Calculated properties

Within r²SCAN + harmonic transition-state theory, an O vacancy near the interface of amorphous Al2O3 on β-Ga2O3(-201) (3.3 Å into the β-Ga2O3 from interface 1, total charge +2, reaction: H in the O vacancy + H on a nearby anion → the vacancy + H2) (remark: one path at one site in one model; only H's modes are counted; no tunnelling; not checked against measurements) is found to have a forward kinetic isotope effect, kH/kD, at 125 °C of 3.3, a forward kinetic isotope effect, kH/kD, at 400 °C of 2.1, a hydrogen-to-deuterium isotope effect on the backward reaction rate at 125 °C of 2.2 and a hydrogen-to-deuterium isotope effect on the backward reaction rate at 400 °C of 2.1.
A P interstitial defect (Pᵢ) in rhombohedral Bi₂Te₃ [R3̄m] was studied in r²SCAN+rVV10 with HSE06 band edges (remark: a lower state may be missing; this method missed its lab check on levels), where its E_ZPL (hole capture, initial charge -1) equals 0.43 eV, its E_rel (h⁺ capture at q = -1) equals 0.10 eV and its FWHM at 300 K of the luminescence from hole capture by a centre of charge -1 equals 0.17 eV.
gaseous InCl3(OH2) (name: aquatrichloroindium) was studied in binary-encounter-Bethe (BEB) theory on G0W0 levels//ωB97X-D3(BJ) (remark: not checked against measurements), where its position of the maximum in the electron ionisation cross-section equals 74 eV.
The Sn–vacancy complex (Sn_Si–V_O) in α-quartz O₂Si (most stable configuration of each charge state) was studied in HSE06 hybrid DFT (remark: the supercell may bias an open shell's anisotropy; not checked against measurements), where its ΔE^f (q = -1, EF = Ev, hydrostatic, ΔV/V0 = -1.5%) equals 34 meV, its ΔE^f (q = -1, EF = Ev, hydrostatic, ΔV/V0 = +1.5%) equals -35 meV, its ΔE_form (-2% biaxial strain, (001) plane, q = -1, EF at VBM) equals 79 meV, its ΔE_form (+2% biaxial strain, (001) plane, q = -1, EF at VBM) equals -95 meV, its E_form(ε = -1%) − E_form(ε = 0), uniaxial σ ∥ [100], q = -1, EF = EV, lowest-energy orientation equals 3 meV and its E_form(ε = +1%) − E_form(ε = 0), uniaxial σ ∥ [100], q = -1, EF = EV, lowest-energy orientation equals -62 meV.
Within r2SCAN meta-GGA, an In atom (bonded to 6 O; 2.76 Å from the defect) at interstitial H (charge +1; as a hydroxyl; nearest metals Zn at 2.3 Å, Zn at 2.5 Å, In at 2.8 Å, In at 2.8 Å and In at 3.0 Å) in a-InZnO (In:Zn = 1:3) (remark: such values missed their lab check, which had only other elements; a learned potential made the glass; includes a lasting rearrangement of the glass) is found to have a ¹¹⁵In C_Q of 30 MHz and a quadrupolar asymmetry parameter ηQ of 0.47.
gaseous Zn(CH2SiMe3)Cl (name: chloro(trimethylsilylmethyl)zinc) was studied in binary-encounter-Bethe (BEB) theory on G0W0 levels//ωB97X-D3(BJ) (remark: not checked against measurements), where its position of the maximum in the electron ionisation cross-section equals 72 eV.
A Be interstitial defect (Beᵢ) in HfN (hafnium nitride) [Fm3̄m] was studied in r2SCAN meta-GGA (remark: not checked against measurements; it pushes an atom of N off its site), where its E_sol(Be) vs. bulk Be equals 4.87 eV.
A Zn atom (bonded to 4 O; 2.60 Å from the defect) at an O vacancy holding two H (charge 0; as two H on metals; the missing O was bonded to 1 In, 1 Ga and 2 Zn; nearest metals Ga at 1.8 Å, Zn at 2.1 Å, In at 2.4 Å, Zn at 2.6 Å and Ga at 3.3 Å) in amorphous phase of In-Ga-Zn-O with 1:1:4 cation stoichiometry was studied in LAK on r²SCAN geometries (remark: such values missed their lab check; a learned potential made the glass), where its ⁶⁷Zn quadrupole coupling constant (C_Q) equals -18.5 MHz.
tetragonal P42/nmc ZrO₂ with Ca substituting 6.25% of the cation sites and charge-compensating vacancies on 3.12% of the O sites (in-plane cell vectors of the polar phase's (001) plane scaled by +2% biaxial strain, own orientation of lowest energy, one special quasi-random Zr₃₀Ca₂O₆₂ cell) was studied in r²SCAN+rVV10 (remark: this method missed its lab check; the tetragonal cell is distorted, and is tetragonal only on average), where its direction-averaged clamped-strain static permittivity equals 34.1, its zero-frequency out-of-plane permittivity, strain-clamped, with in-plane fourfold axis equals 34.4, its minimum principal value of the static relative permittivity tensor at fixed strain equals 29.0, its intermediate principal component of the static permittivity tensor (clamped) equals 31.9 and its largest principal low-frequency dielectric constant, clamped (fixed strain) equals 41.4.
Within ωB97M-V//ωB97X-D3(BJ), the gas-phase ligand-exchange reaction HfCl₄ + BBr₃ → HfBrCl₃ + BBr₂Cl (remark: not checked against measurements) is found to have an enthalpy of the singlet transition state for step 2 of 2 relative to the separated reactants at 298 K of -2.4 kJ mol⁻¹.
Within r²SCAN+rVV10, a zero-bias junction of FE ZrO₂(001) (Pca2_1) with Ti-terminated TiN(111) on both sides (8 cation planes thick, rock-salt TiN strained to fit the film, abrupt single-domain model, polarization counted from cubic fluorite, polarized from bottom to top, with one O moved from the film's outermost layer into the electrode at the top interface, one per 80 Å², neutral cell, planes counted from the interface that the polarization points away from) (remark: not checked against measurements; an electrode reconstructed; the defect may be spread over several sites) is found to have a cation–anion polar displacement along the film normal in cation plane 2 of 0.24 Å, a cation–anion polar displacement along the film normal in cation plane 3 of 0.26 Å, a cation–anion polar displacement along the film normal in cation plane 4 of 0.26 Å, a cation–anion polar displacement along the film normal in cation plane 5 of 0.26 Å, a cation–anion polar displacement along the film normal in cation plane 6 of 0.25 Å and a cation–anion polar displacement along the film normal in cation plane 7 of 0.22 Å.
The etch step CH3Cl(g) → CH3 (on 1 Al and 2 Ru) + Cl (on 2 Ru) (CH3Cl breaking its C-Cl bond) on pristine RuAl(110) surface (1.00 nm² slab cell) was studied in r²SCAN+rVV10 (remark: not checked against measurements; its electronic state is in doubt; r2SCAN+rVV10's magnetism here may be an artefact), where its reverse activation barrier, Ea,rev equals 2.37 eV.
An O atom (neighbours Zn at 1.91 Å (which has 4 O), Ga at 1.95 Å (5 O), Zn at 2.01 Å (4 O), Zn at 2.02 Å (5 O)) in a-GaZnO (Ga:Zn = 1:2) (defect-free, melt-quenched sample 4) was studied in LAK ΔSCF on r²SCAN geometries (remark: not checked against measurements; a learned potential made the glass), where its O 1s XPS binding energy shift vs. the mean over O atoms in the defect-free film equals -0.54 eV.
Within r²SCAN + one-dimensional multiphonon theory with HSE06 coupling, Rh on Ti's site in tetragonal SrTiO3 [I4/mcm] (net spin 1 μB at charge 0 and 0 μB at charge -1) (remark: the carrier changes its orbital on the way; depends on the cell's size; may include a distortion of the host itself; such values missed their lab check badly, and real capture can be far faster) is found to have an electron capture cross section by direct multiphonon emission at 300 K for the defect in charge state 0 of 8.9e-18 cm².
the gas-phase silylation GaF3 + SiHCl3 → Ga(SiCl3)F2 + HF was studied in PW6B95-D3(BJ)//ωB97X-D3(BJ) (remark: not checked against measurements), where its H(products) − H(reactants) at 298 K equals 42.7 kJ mol⁻¹.
The N–vacancy complex (N_S–V_S) in molybdenite (MoS₂) [P6₃/mmc] (2H polytype, lattice parameters from experiment, C3v defect in the -1 charge state) was studied in r2SCAN meta-GGA, where its average distance between the defect N atom and 3 neighboring Mo atoms equals 1.940 Å and its net integrated spin magnetization equals 2 μ_B.
Rh on the Hf site (Rh_Hf) in t-HfO₂ was studied in r2SCAN meta-GGA (remark: the spin is unsure), where its number of singly occupied orbitals in the +4 charge state equals 3, its number of singly occupied orbitals in the +3 charge state equals 2, its number of singly occupied orbitals in the +1 charge state equals 2, its number of singly occupied orbitals in the 0 charge state equals 1, its number of singly occupied orbitals in the -1 charge state equals 0.0 and its number of singly occupied orbitals in the -2 charge state equals 3.
Within r2SCAN meta-GGA, Co on the Al site (Co_Al) in Al₇BN₈ [Cm] (atomically ordered alloy, substitution at the 4b Wyckoff site, 4 neighbouring N atoms, average site–N distance 1.90 Å) is found to have a Bader charge on Co for defect charge state q = +3 of 1.25 e, a Bader charge on Co for defect charge state q = +2 of 1.30 e, a Bader charge on Co for defect charge state q = 0 of 1.31 e, a Bader charge on Co for defect charge state q = -1 of 1.06 e and a Bader charge on Co for defect charge state q = -2 of 0.58 e.
Within rev-vdW-DF2, solid Pd(C10H5F7NO)2 (C10H5F7NO has SMILES [O-]C(=Cc1ccccn1)C(F)(F)C(F)(F)C(F)(F)F) (molecular crystal, space group P21/c, 2 formula units per primitive cell) is found to have a lowest optical phonon frequency ω_opt(Γ) of 23 1/cm.
Within RPBE, the oxygen vacancy near the interface between a HfO₂/SiO₂ stack and Si₀.₅Ge₀.₅(001) strained to the silicon lattice (0.3 Å into the Si0.5Ge0.5 from interface 1, the upper (001) face of Si0.5Ge0.5 against SiO2, total charge 0, reaction: Si-Si + HF → Si-F + H-Si) (remark: one path at one site in one model; an end point may not be fully relaxed; not checked against measurements) is found to have a ΔEFS vs. neutral site + HF(g) of 0.25 eV.
Within HISS, C on the O site (C_O) in hexagonal La₂O₃ [P3̄m1] (net spin moment: 1 μB for charge +5, 0 μB for charge +4, metastable defect configuration for charge +5) (remark: it has rearranged away from the named sites; one charge is never the lowest (negative U); an unsure charge correction; such values missed their lab check) is found to have a reorganisation energy λ for q = +5, starting at the q = +4 equilibrium geometry of 1.52 eV, a Huang–Rhys factor for lattice relaxation after the charge-state change +4 → +5, evaluated in charge state +5 of 49, a 1D effective phonon energy ħΩ, charge +5, +5/+4 CCD of 27 meV, a reorganisation energy λ for q = +4, starting at the q = +5 equilibrium geometry of 1.79 eV, a Huang–Rhys factor for lattice relaxation after the charge-state change +5 → +4, evaluated in charge state +4 of 48 and a 1D effective phonon energy ħΩ, charge +4, +5/+4 CCD of 34 meV.
the dissociation of adsorbed CNH₂ into adsorbed NH₂ and adsorbed carbon on the Si-terminated HfSi(210) surface (axis setting b < c < a) was studied in rev-vdW-DF2 (remark: not checked against measurements; the surface itself rearranges), where its energy change of the surface reaction, each species adsorbed on its own equals 0.05 eV.
Within rev-vdW-DF2, Pd in place of one Ru atom 2.3 Å below the Ru(10-11) surface (remark: this method missed its lab check on pure metals) is found to have a substitution energy of Pd for Ru relative to bulk Pd and bulk Ru of 0.82 eV and a ΔE_seg (this site minus the equivalent site at 4.4 Å depth) of 0.31 eV.
Within r²SCAN+rVV10 on rescaled PBEsol geometries, atomic chlorine adsorbed on the (110) surface of intermetallic NiAl [Pm3̄m] (bulk-terminated (5 4 1̄) vicinal surface with [11̄1] steps and 10.5 Å wide terraces, Cl in a step site with 9.9 Å of step per Cl, coordinated to 1 Al and 1 Ni of the step edge) (remark: not checked against measurements) is found to have a relative energy vs. the lowest-energy terrace site, smaller of 2 distinct values of -0.68 eV and an energy relative to the most stable terrace site (higher of 2 distinct values) of -0.56 eV.